Hf4C3Br2 (P-3m1)
functional: r²SCAN+rVV10
ionisation energy of a free-standing layer: 3.36 eV
vacuum-level shift from one side of a freestanding layer to the other: 0.00 eV
calculated band gap shift of the free-standing single layer relative to the bulk: 0.00 eV
areal magnetization of an isolated monolayer: 0 μB per nm²
area-normalized exfoliation energy: 20.1 meV/Å^2